First-principles data

DFT-HSE06 run on Ag1 Ba1 Sb1 Se3 (P2₁/m) finished: electron band mass = 0.27 m_e